Computed values

Sr$_2$IrZn$_7$ in P$\bar{4}$m2
functional: r²SCAN
resistivity times mean free path along worst axis: 33.1 ×10⁻¹⁶ Ω m²

Ni$_7$B$_3$ in P6$_3$mc
functional: r²SCAN
resistivity times mean free path along worst axis: 21.9 ×10⁻¹⁶ Ω m²